| Formula | Space group | Case | Theory | Result |
|---|---|---|---|---|
| PdPtSi<sub>2</sub> | No. 11 | -3% (001) biaxial strain | MACE-MPA-0 (machine-learned potential) | energy relative to the unstrained structure 20.63 meV/atom; mean in-plane stress (negative in compression) -7.616 GPa |
| wurtzite CuI | P63mc | -0.8% uniaxial strain along [0001] | GFN1-xTB (tight binding) | energy relative to the unstrained structure 0.405 meV/atom; axial stress under uniaxial loading (tensile positive) -0.540 GPa |